Calculated properties

crystal  case  functional  calculated VBM–CBM gap [eV]
cubic sodium sulfide  +1% equibiaxial strain in (001), other strain components zero  PBE0@PBE  4.0